{"compound": "interstitial H in a non-crystalline In-Ga-Zn mixed oxide (In:Ga:Zn = 3:1:2 by moles of metal)", "system": "mean over 3 sites with 2 In around the site", "method": "DFT-HSE06", "remark": "a learned potential made the glass; not checked against measurements; in r2SCAN it would probably ionise first at some sites", "lowest elementary-step migration energy of metal-bound H to another metal, charge -1 [eV]": 1.14}
{"compound": "doubly H-occupied O vacancy in amorphous indium gallium zinc oxide (In:Ga:Zn = 2:1:2)", "system": "mean over sites", "method": "DD-PBE0", "remark": "a learned potential made the glass; not checked against measurements", "lowest elementary-step migration energy of metal-bound H to another metal, charge 0 [eV]": 0.56}
{"compound": "interstitial H in amorphous Ga-Zn oxide (Ga:Zn = 1:2)", "system": "mean over sites", "method": "HSE06 (relaxed in HSE06)", "remark": "a learned potential made the glass; not checked against measurements; in r2SCAN it would probably ionise first at some sites", "lowest elementary-step migration energy of metal-bound H to another metal, charge -1 [eV]": 0.82}
{"compound": "doubly H-occupied O vacancy in amorphous indium gallium zinc oxide (In:Ga:Zn = 1:3:2)", "system": "mean over sites", "method": "DD-PBE0", "remark": "a learned potential made the glass; not checked against measurements", "lowest elementary-step migration energy of metal-bound H to another metal, charge 0 [eV]": 0.72, "minimum elementary-step reaction barrier from two metal-coordinated H to H2 (defect charge 0) [eV]": 1.48, "minimum single-hop activation energy for 2 M–H → M–H + OH (q = 0) [eV]": 1.54}
{"compound": "interstitial H in amorphous Ga-Zn-O with an Ga/Zn atomic ratio of 2/1", "system": "mean over sites", "method": "DFT-r2SCAN", "remark": "a learned potential made the glass; not checked against measurements", "minimum single-hop proton migration barrier to another O, q = +1 [eV]": 0.71, "lowest activation energy for one-step transfer of H from metal to oxygen forming OH, charge -1 [eV]": 1.53}
{"compound": "interstitial H in a non-crystalline In-Ga-Zn mixed oxide (In:Ga:Zn = 2:2:1 by moles of metal)", "system": "mean over 3 sites with 1 Ga around the site", "method": "DFT-HSE06", "remark": "a learned potential made the glass; not checked against measurements; in r2SCAN it would probably ionise first at some sites", "lowest elementary-step migration energy of metal-bound H to another metal, charge -1 [eV]": 0.74}
{"compound": "oxygen vacancy (V_O) in amorphous gallium zinc oxide with Ga:Zn = 1:5", "system": "mean over 6 sites with 1 Ga + 3 Zn around the O site", "method": "DFT-HSE06", "remark": "a learned potential made the glass; not checked against measurements", "minimum single-hop barrier for vacancy migration, q = +2 [eV]": 0.71}
{"compound": "low-density a-InGaZnO4 (4.75 g/cm³) with interstitial H", "system": "mean over 6 sites with 1 Ga around the site", "method": "DFT-HSE06", "remark": "a learned potential made the glass; not checked against measurements; in r2SCAN it would probably ionise first at some sites", "lowest elementary-step migration energy of metal-bound H to another metal, charge -1 [eV]": 0.85}
{"compound": "interstitial H2 molecule in amorphous In-Ga-Zn oxide (In:Ga:Zn = 5:1:3)", "system": "mean over sites beside voids", "method": "HISS", "remark": "a learned potential made the glass; not checked against measurements", "minimum activation energy for one-step splitting of H2 into one metal-bonded H and one OH group at charge 0 [eV]": 0.55, "minimum activation energy for a single H2 diffusion jump in the 0 charge state [eV]": 1.24}
{"compound": "interstitial H in a non-crystalline In-Ga-Zn mixed oxide (In:Ga:Zn = 2:3:1 by moles of metal)", "system": "mean over sites", "method": "HSE06 (relaxed in HSE06)", "remark": "a learned potential made the glass; not checked against measurements; in r2SCAN it would probably ionise first at some sites", "lowest elementary-step migration energy of metal-bound H to another metal, charge -1 [eV]": 0.93}
{"compound": "interstitial H in amorphous Ga-Zn-O with an Ga/Zn atomic ratio of 1/1", "system": "mean over 5 sites with 2 Ga around the hydroxyl's O", "method": "DFT-HSE06", "remark": "a learned potential made the glass; not checked against measurements", "minimum single-hop proton migration barrier to another O, q = +1 [eV]": 0.68}
{"compound": "an O vacancy in amorphous In2O3", "system": "mean over sites", "method": "DFT-HSE06", "remark": "a learned potential made the glass; not checked against measurements", "minimum single-hop barrier for vacancy migration, q = +2 [eV]": 0.61}
{"compound": "V_O in a-In-Ga-Zn-O (In:Ga:Zn = 3:2:1)", "system": "mean over sites", "method": "DD-PBE0", "remark": "a learned potential made the glass; not checked against measurements; only 14 of 32 sites gave a value; in r2SCAN it would probably ionise first at most sites; a larger cell would probably lower r2SCAN's barrier at most sites", "minimum single-hop barrier for vacancy migration, q = 0 [eV]": 1.56}
{"compound": "O vacancy capturing one H in amorphous In-Zn-O (In:Zn = 2:1)", "system": "mean over sites", "method": "DD-PBE0", "remark": "a learned potential made the glass; not checked against measurements; in r2SCAN it would probably ionise first at some sites", "lowest activation energy for one-step transfer of H from metal to oxygen forming OH, charge +1 [eV]": 1.21, "lowest elementary-step migration energy of metal-bound H to another metal, charge +1 [eV]": 1.23}
{"compound": "interstitial H in amorphous Ga-Zn-O with an Ga/Zn atomic ratio of 5/1", "system": "mean over sites", "method": "HISS", "remark": "a learned potential made the glass; not checked against measurements", "minimum single-hop proton migration barrier to another O, q = +1 [eV]": 0.76, "lowest elementary-step migration energy of metal-bound H to another metal, charge -1 [eV]": 0.84, "lowest activation energy for one-step transfer of H from metal to oxygen forming OH, charge -1 [eV]": 1.49}
{"compound": "interstitial H in amorphous In-Ga-Zn oxide (In:Ga:Zn = 1:1:4)", "system": "mean over sites", "method": "DFT-r2SCAN", "remark": "a learned potential made the glass; not checked against measurements; in r2SCAN it would probably ionise first at some sites", "lowest elementary-step migration energy of metal-bound H to another metal, charge -1 [eV]": 0.69}
{"compound": "V_O in a-In-Ga-Zn-O (In:Ga:Zn = 10:1:1)", "system": "mean over sites", "method": "HSE06 (relaxed in HSE06)", "remark": "a learned potential made the glass; not checked against measurements", "minimum single-hop barrier for vacancy migration, q = +2 [eV]": 0.50}
{"compound": "an O vacancy in amorphous In-Ga-Zn oxide (In:Ga:Zn = 1:4:1)", "system": "mean over sites", "method": "DFT-r2SCAN", "remark": "a learned potential made the glass; not checked against measurements", "minimum single-hop barrier for vacancy migration, q = +2 [eV]": 0.73}
{"compound": "doubly H-occupied O vacancy in amorphous indium zinc oxide (In/Zn = 1/5)", "system": "mean over sites", "method": "DD-PBE0", "remark": "a learned potential made the glass; not checked against measurements; in r2SCAN it would probably ionise first at some sites", "lowest elementary-step migration energy of metal-bound H to another metal, charge 0 [eV]": 0.94}
{"compound": "doubly H-occupied O vacancy in amorphous indium zinc oxide (In/Zn = 1/3)", "system": "mean over sites", "method": "DFT-HSE06", "remark": "a learned potential made the glass; not checked against measurements; in r2SCAN it would probably ionise first at some sites; a larger cell would probably lower r2SCAN's barrier at some sites", "minimum single-hop activation energy for 2 M–H → M–H + OH (q = 0) [eV]": 1.29}
{"compound": "molecular H2 interstitial defect in amorphous InZnO (In/Zn = 1/2)", "system": "mean over sites beside voids", "method": "HSE06 (relaxed in HSE06)", "remark": "a learned potential made the glass; not checked against measurements", "minimum activation energy for one-step splitting of H2 into one metal-bonded H and one OH group at charge 0 [eV]": 0.40, "minimum activation energy for a single H2 diffusion jump in the 0 charge state [eV]": 1.12}
{"compound": "an O vacancy holding two H in amorphous In-Ga-Zn oxide (In:Ga:Zn = 1:1:2)", "system": "mean over sites", "method": "DFT-r2SCAN", "remark": "a learned potential made the glass; not checked against measurements; in r2SCAN it would probably ionise first at some sites", "lowest elementary-step migration energy of metal-bound H to another metal, charge 0 [eV]": 0.85, "minimum elementary-step reaction barrier from two metal-coordinated H to H2 (defect charge 0) [eV]": 1.13, "minimum single-hop activation energy for 2 M–H → M–H + OH (q = 0) [eV]": 1.03}
{"compound": "interstitial H in amorphous In-Zn-O with an In/Zn atomic ratio of 1/1", "system": "mean over sites", "method": "DFT-HSE06", "remark": "a learned potential made the glass; not checked against measurements", "minimum single-hop proton migration barrier to another O, q = +1 [eV]": 0.71}
{"compound": "interstitial H in amorphous In-Ga-O with an In/Ga atomic ratio of 1/1", "system": "mean over 5 sites with 3 In around the hydroxyl's O", "method": "DFT-HSE06", "remark": "a learned potential made the glass; not checked against measurements", "minimum single-hop proton migration barrier to another O, q = +1 [eV]": 0.77}
{"compound": "doubly H-occupied O vacancy in amorphous indium gallium zinc oxide (In:Ga:Zn = 4:2:3)", "system": "mean over sites", "method": "HSE06 (relaxed in HSE06)", "remark": "a learned potential made the glass; not checked against measurements; in r2SCAN it would probably ionise first at some sites; a larger cell would probably lower r2SCAN's barrier at some sites", "minimum single-hop activation energy for 2 M–H → M–H + OH (q = 0) [eV]": 1.00}
{"compound": "doubly H-occupied O vacancy in amorphous indium gallium zinc oxide (In:Ga:Zn = 2:1:1)", "system": "mean over sites", "method": "DFT-HSE06", "remark": "a learned potential made the glass; not checked against measurements", "lowest elementary-step migration energy of metal-bound H to another metal, charge 0 [eV]": 0.55, "minimum single-hop activation energy for 2 M–H → M–H + OH (q = 0) [eV]": 1.00}
{"compound": "molecular H2 interstitial defect in amorphous InGaO (In/Ga = 2/1)", "system": "mean over sites beside voids", "method": "DFT-HSE06", "remark": "a learned potential made the glass; not checked against measurements", "minimum activation energy for one-step splitting of H2 into one metal-bonded H and one OH group at charge 0 [eV]": 0.71, "minimum activation energy for a single H2 diffusion jump in the 0 charge state [eV]": 1.19}
{"compound": "interstitial H in a non-crystalline In-Ga-Zn mixed oxide (In:Ga:Zn = 2:1:3 by moles of metal)", "system": "mean over sites", "method": "DD-PBE0", "remark": "a learned potential made the glass; not checked against measurements; only 10 of 28 sites gave a value; in r2SCAN it would probably ionise first at some sites; a larger cell would probably lower r2SCAN's barrier at most sites", "lowest activation energy for one-step transfer of H from metal to oxygen forming OH, charge -1 [eV]": 1.05}
{"compound": "interstitial H in amorphous In-Ga-Zn oxide (In:Ga:Zn = 4:1:1)", "system": "mean over sites", "method": "DFT-HSE06", "remark": "a learned potential made the glass; not checked against measurements; in r2SCAN it would probably ionise first at some sites", "lowest elementary-step migration energy of metal-bound H to another metal, charge -1 [eV]": 0.88}
{"compound": "V_O in a-In-Ga-Zn-O (In:Ga:Zn = 1:2:1)", "system": "mean over sites", "method": "HISS", "remark": "a learned potential made the glass; not checked against measurements; in r2SCAN it would probably ionise first at most sites; a larger cell would probably lower r2SCAN's barrier at some sites", "minimum single-hop barrier for vacancy migration, q = 0 [eV]": 2.10}
{"compound": "interstitial H in amorphous In-Ga oxide (In:Ga = 1:2)", "system": "mean over sites", "method": "DD-PBE0", "remark": "a learned potential made the glass; not checked against measurements; in r2SCAN it would probably ionise first at some sites", "lowest elementary-step migration energy of metal-bound H to another metal, charge -1 [eV]": 0.92}
{"compound": "V_O in a-In-Ga-Zn-O (In:Ga:Zn = 1:3:6)", "system": "mean over 3 sites with 1 In + 3 Zn around the O site", "method": "DFT-HSE06", "remark": "a learned potential made the glass; not checked against measurements", "minimum single-hop barrier for vacancy migration, q = +2 [eV]": 0.79}